Computed values

InSbSeTe<sub>2</sub>, neutral missing Se atom in a sheet, 35-atom supercell, elemental reference states
functional: PET-OMat-S (machine-learned potential)
formation energy: 1.41 eV